Compound, Symmetry, Theory, Volume [Å³ per atom]
MnNa3O4, Pmn2_1, r2SCAN+rVV10, 14.3